Calculations on Ti6ZnSn intermetallic [P-6m2] (+1% biaxial strain in (11-20), no Poisson relaxation) with DFT-PBE yield an E_strained − E_unstrained of 2.908 meV atom⁻¹ and a mean in-plane stress (negative in compression) of 2.650 GPa.